Au3Sb2 in P-3m1, (0001) surface, 8.2 Å film
functional: HSE06
remark: doubtful: it includes the strain energy of another functional's geometry
E_surf: 0.87 J/m^2

orthorhombic Ba3Ge2Si2 in Immm, No. 71, As-for-Si substitution (AsSi), 1/10 substitution
functional: r2SCAN
unit-cell edge length a: 4.241 Å
lattice parameter b: 5.090 Å
c-axis lattice parameter: 19.27 Å
⟨d⟩ from the doped site to its 3 NNs: 2.676 Å
volume change per atom: 1.072 %